Computed values

## amorphous 1:1:2 indium-gallium-zinc oxide, Zn atom (bonded to 4 O; 3.47 Å from the defect) at an O vacancy (charge 0; the missing O was bonded to 1 In and 2 Zn; nearest metals In at 1.8 Å, Zn at 1.8 Å, Zn at 2.2 Å, Zn at 2.8 Å and In at 3.4 Å)
LAK on r²SCAN geometries results
remark: such values missed their lab check; a learned potential made the glass
⁶⁷Zn NMR quadrupolar coupling parameter C_Q: 12.9 MHz

## amorphous InGaZnO4, Zn atom (neighbours O at 1.93, 1.96 and 1.98 Å; H at 1.80 Å; nearest metal Zn at 2.71 Å; 1.8 Å from the defect) at an O vacancy holding one H (charge +1; as H on metal; the missing O was bonded to 1 In, 1 Ga and 2 Zn; nearest metals Zn at 2.1 Å, Ga at 2.1 Å, In at 2.1 Å, Zn at 2.3 Å and Zn at 3.3 Å)
HSE06 on r²SCAN geometries results
remark: such values missed their lab check; a learned potential made the glass
⁶⁷Zn NMR quadrupolar coupling parameter C_Q: 23.3 MHz
electric-field-gradient (EFG) asymmetry η: 0.34

## amorphous 3:1:2 indium-gallium-zinc oxide, Zn atom (bonded to 5 O; 3.64 Å from the defect) at an O vacancy holding one H (charge +1; as H on metal; the missing O was bonded to 4 In; nearest metals In at 2.1 Å, In at 2.3 Å, In at 2.3 Å, In at 2.5 Å and Ga at 3.5 Å)
HSE06 on r²SCAN geometries results
remark: such values missed their lab check; a learned potential made the glass
⁶⁷Zn NMR quadrupolar coupling parameter C_Q: 21.3 MHz